With rev-vdW-DF2, we obtain for the reaction H2* → 2 H* on Si-terminated tetragonal WSi2(112) precovered with 4.8 CH per nm² (cell cross-section 1.24 nm^2) (remark: not checked against measurements; the surface itself rearranges) a reaction energy E_rxn, non-interacting separate adsorbates of -1.34 eV.

With r2SCAN+rVV10, we obtain for a gain peak (mostly the Si-H stretch of SiH bonded to two N and O) in the infrared difference spectrum (after less before, reacting groups only, field normal to the surface, 20 cm-1 line width) of the step Hf-O-H* + SiH(NMe2)3 → Hf-O-SiH(NMe2)2* + HNMe2 (earlier: HfCl4 binds at O-H and loses Cl as HCl, then H2O replaces the grafted group's Cl with OH, releasing HCl (three times)) on (101) surface of α-cristobalite SiO2 with 4.9 Q³ silanols/nm² (supercell cross-section 1.6 nm²) (remark: not checked against measurements; the product may have lower forms) an IR intensity gained per cell (single-line equivalent at equal height) of 55 km/mol.

Calculations on the reaction Hf(CH3)2Cp2* → Hf(CH2)(CH3)Cp2* + H* on Si-terminated HfSi(210) (axes b < c < a) with r2SCAN+rVV10//rev-vdW-DF2 (remark: the same calculation in rev-vdW-DF2 missed its lab check) yield an activation energy from the adsorbed reactant of 1.05 eV and an Ea,app (from the gas-phase reactant) of -0.35 eV.

Calculations on Si at the Σ5 (210)[001] symmetric tilt grain boundary of Al (fcc) (occupying Al lattice sites, 2.8 solutes per nm²) with r2SCAN + Landauer transport (remark: this method missed its lab check on pure metals' clean boundaries; may not be converged) yield an excess specific resistance relative to the clean boundary of -0.004 fΩ m², an area-specific resistance of 0.433 fΩ m², a mean electron reflectivity of 37.9 % and a Landauer–Büttiker conductance per unit area of 0.8766 ×10¹⁵ S/m².

Calculations on a N interstitial defect in baddeleyite (zirconium oxide) (total magnetic moment 1 μB for q = +4 and 0 μB for q = +3, metastable configuration at q = +4) with DD-r2SCAN (remark: one charge is never the lowest (negative U); the host itself traps this carrier about as well) yield a charge-state transition level (4+/3+) referenced to the VBM of 0.41 eV and a charge-state transition level (4+/3+) under the CBM of 5.60 eV.

Calculations on interstitial Ar in HfZrO4 (space group P21) (an ordered alloy) with r2SCAN with HSE06 band edges (remark: the carriers may be the host's own; a lower state may be missing; the guest may have taken a host atom's site; the host's gap may be too narrow; the carriers probably lie mostly on the host's atoms) yield a charge-state transition level (2+/0) referenced to the VBM of 1.66 eV and a charge-state transition level (2+/0) under the CBM of 4.05 eV.

With HSE06 band edges on the r2SCAN+rVV10 line-up, we obtain for a shorted capacitor of polar (Pca21) Hf0.5Zr0.5O2 (001) between O-ended IrO2(100) electrodes (8 cation planes thick, ordered alloy, rutile IrO2 strained to fit the film, abrupt single-domain model, polarization counted from cubic fluorite, with 1/2 O removed for each outermost cation at its top interface, polarized away from the top interface) (remark: this method missed its lab check) a Φn (P pointing away from the interface) of 2.83 eV, an electron injection barrier at the electrode to which the polarization points of 1.87 eV, an EF − EV at the interface that the polarisation points away from of 2.92 eV and a Φp (P pointing toward the interface) of 3.87 eV.

Calculations on a Zn atom (bonded to 4 O at 1.93 to 2.08 Å) in gallium zinc oxide (amorphous, 1 Ga per 2 Zn) (defect-free, melt-quenched sample 6) with HSE06 on r2SCAN geometries (remark: such values missed their lab check; a learned potential made the glass) yield a ⁶⁷Zn quadrupolar coupling constant C_Q of 24.9 MHz.

Calculations on Os at the Al position in α-aluminium oxide (space group R-3c, No. 167) (charge +1, spin 1, about C1 symmetry, nucleus: O with 3 Al at 1.90 to 2.07 Å and 1 Os at 1.98 Å, 1.98 Å from the atom with the most spin) with PBEsol on HSE06 geometries (remark: not fully relaxed; the sign means little, as η is near 1) yield a ¹⁷O quadrupole coupling constant of 2.76 MHz.

Calculations on a Zn atom (bonded to 3 O; 3.44 Å from the defect) at an O vacancy holding two H (charge 0; as two H on metals; the missing O was bonded to 3 Ga; nearest metals Ga at 1.7 Å, Ga at 1.9 Å, Ga at 2.3 Å, Ga at 3.3 Å and Ga at 3.4 Å) in gallium zinc oxide (amorphous, 5 Ga per 1 Zn) with HSE06 on r2SCAN geometries (remark: such values missed their lab check; a learned potential made the glass) yield a ⁶⁷Zn quadrupolar coupling constant C_Q of 43.1 MHz.

With r²SCAN, we obtain for C on B's site next to a vacancy of N in h-BN (space group P63/mmc) (at the measured lattice, charge 0, atom: C with 2 N at 1.38 Å, part of the defect) (remark: the vacancy's electrons may be shared out unevenly) a QTAIM atomic charge of C in the ground state of 0.89 e.

With PBEsol, we obtain for the band of the Mo-O stretch of O bonded to Mo (one mode per cell) at the reacting site after the step O-H* + MoF6 → O-MoF5* + HF on hydroxylated (-111) surface of monoclinic HfO2 with 2.3 terminal OH/nm² and 2.3 bridging OH/nm² (supercell cross-section 1.3 nm²) (remark: not checked against measurements; other bonds also changed, which the equation doesn't show; the product may have lower forms; rough, from few k-points) a total in-plane IR intensity per cell (both components added) of 220 km/mol.